{"formula": "gas-phase formation of SiHF3 and GeH3F from SiF4 and GeH4 via ligand exchange", "xc": "ωB97M-V//ωB97X-D3(BJ)", "κ_Eckart (highest TS, 100 °C)": 1.1, "κ_Eckart (highest TS, 200 °C)": 1, "κ_Eckart (highest TS, 300 °C)": 1, "κ_Eckart (highest TS, 400 °C)": 1}
{"formula": "homogeneous gas-phase protolytic reaction between SiH2FI and HF producing SiH2F2 and HI", "xc": "ωB97M-V//ωB97X-D3(BJ)", "κ_Eckart (highest TS, 100 °C)": 1, "κ_Eckart (highest TS, 200 °C)": 1, "κ_Eckart (highest TS, 300 °C)": 1, "κ_Eckart (highest TS, 400 °C)": 1}
{"formula": "protolytic ligand substitution of HfI4(g) with (CH3)2NNH2(g) that produces Hf(CH3N(CH3)NH)I3(g) and releases HI(g)", "xc": "ωB97M-V//ωB97X-D3(BJ)", "κ_Eckart (highest TS, 100 °C)": 1, "κ_Eckart (highest TS, 200 °C)": 1, "κ_Eckart (highest TS, 300 °C)": 1, "κ_Eckart (highest TS, 400 °C)": 1}
{"formula": "homogeneous gas-phase protolytic reaction between WH3Cl3 and H2 producing WH4Cl2 and HCl", "xc": "ωB97M-V//ωB97X-D3(BJ)", "κ_Eckart (highest TS, 100 °C)": 1.3, "κ_Eckart (highest TS, 200 °C)": 1.2, "κ_Eckart (highest TS, 300 °C)": 1.1, "κ_Eckart (highest TS, 400 °C)": 1.1}
{"formula": "homogeneous gas-phase protolytic reaction between HfCl2I2 and HI producing HfClI3 and HCl", "xc": "ωB97M-V//ωB97X-D3(BJ)", "κ_Eckart (highest TS, 100 °C)": 1.2, "κ_Eckart (highest TS, 200 °C)": 1.1, "κ_Eckart (highest TS, 300 °C)": 1.1, "κ_Eckart (highest TS, 400 °C)": 1.1}
{"formula": "gas-phase formation of WOClF3 and SiCl3F from WOF4 and SiCl4 via ligand exchange", "xc": "ωB97M-V//ωB97X-D3(BJ)", "κ_Eckart (highest TS, 100 °C)": 1, "κ_Eckart (highest TS, 200 °C)": 1, "κ_Eckart (highest TS, 300 °C)": 1, "κ_Eckart (highest TS, 400 °C)": 1}
{"formula": "gas-phase reaction MoOCl3 + (CH3)3CNH2 → MoO((CH3)3CNH)Cl2 + HCl", "xc": "ωB97M-V//ωB97X-D3(BJ)", "κ_Eckart (highest TS, 100 °C)": 1.1, "κ_Eckart (highest TS, 200 °C)": 1, "κ_Eckart (highest TS, 300 °C)": 1, "κ_Eckart (highest TS, 400 °C)": 1}
{"formula": "homogeneous gas-phase protolytic reaction between WOCl4 and PH3 producing WO(PH2)Cl3 and HCl", "xc": "ωB97M-V//ωB97X-D3(BJ)", "κ_Eckart (highest TS, 100 °C)": 1.7, "κ_Eckart (highest TS, 200 °C)": 1.4, "κ_Eckart (highest TS, 300 °C)": 1.3, "κ_Eckart (highest TS, 400 °C)": 1.2}
{"formula": "protolytic ligand substitution of Al(CH3)2Cl(g) with CH3C(O)OH(g) that produces Al(CH3C(O)O)(CH3)Cl(g) and releases CH4(g)", "xc": "ωB97M-V//ωB97X-D3(BJ)", "κ_Eckart (highest TS, 100 °C)": 1, "κ_Eckart (highest TS, 200 °C)": 1, "κ_Eckart (highest TS, 300 °C)": 1, "κ_Eckart (highest TS, 400 °C)": 1}
{"formula": "the gas-phase reaction Ru(acac)2(CO) + C6H5OH → RuH(OC6H5)(acac)2(CO)", "case": "second reactant: a molecular model of a phenolic hydroxyl; surface modeled: an oxidised carbon mask, or a resist; acac: acetylacetonate", "xc": "ωB97M-V//ωB97X-D3(BJ)", "Eckart tunnelling correction κ at 100 °C for the highest transition state in the singlet channel": 1, "Eckart tunnelling correction κ at 200 °C for the highest transition state in the singlet channel": 1, "Eckart tunnelling correction κ at 300 °C for the highest transition state in the singlet channel": 1, "Eckart tunnelling correction κ at 400 °C for the highest transition state in the singlet channel": 1}
{"formula": "reaction of SiH2I2 with SiHCl3 to form SiHI2SiCl3 and H2 in the gas phase", "xc": "ωB97M-V//ωB97X-D3(BJ)", "κ_Eckart (highest TS, 100 °C)": 3.2, "κ_Eckart (highest TS, 200 °C)": 1.9, "κ_Eckart (highest TS, 300 °C)": 1.5, "κ_Eckart (highest TS, 400 °C)": 1.4}
{"formula": "the gas-phase oxidative addition Rh(C2H4)2(acac) + SiH2Cl2 → Rh(SiH2Cl)(C2H4)2(acac)Cl", "case": "acac: acetylacetonate", "xc": "ωB97M-V//ωB97X-D3(BJ)", "κ_Eckart (highest TS, 100 °C)": 1, "κ_Eckart (highest TS, 200 °C)": 1, "κ_Eckart (highest TS, 300 °C)": 1, "κ_Eckart (highest TS, 400 °C)": 1}
{"formula": "the gas-phase ligand exchange BBr(CH3)2 + Al(CH3)3 → B(CH3)3 + Al(CH3)2Br", "xc": "ωB97M-V//ωB97X-D3(BJ)", "κ_Eckart (highest TS, 100 °C)": 1, "κ_Eckart (highest TS, 200 °C)": 1, "κ_Eckart (highest TS, 300 °C)": 1, "κ_Eckart (highest TS, 400 °C)": 1}
{"formula": "the gas-phase protolysis Zr(OH)F3 + H2O → Zr(OH)2F2 + HF", "xc": "ωB97M-V//ωB97X-D3(BJ)", "κ_Eckart (highest TS, 100 °C)": 1, "κ_Eckart (highest TS, 200 °C)": 1, "κ_Eckart (highest TS, 300 °C)": 1, "κ_Eckart (highest TS, 400 °C)": 1}
{"formula": "gas-phase protolysis Rh(hfac)(CO)2 + (CH3)2NNH2 → Rh(CH3N(CH3)NH)(CO)2 + Hhfac", "case": "Hhfac: hexafluoroacetylacetone (enol), hfac: hexafluoroacetylacetonate", "xc": "ωB97M-V//ωB97X-D3(BJ)", "κ_Eckart (highest TS, 100 °C)": 1, "κ_Eckart (highest TS, 200 °C)": 1, "κ_Eckart (highest TS, 300 °C)": 1, "κ_Eckart (highest TS, 400 °C)": 1}